DFT results

formula; space group; case; functional; shortest H–As separation, defect charge +1 [Å]; shortest H–Al separation, defect charge -1 [Å]
ordered AlSb0.5As0.5; #115; point defect H_{i}, ordered alloy; HSE; 1.55; 1.78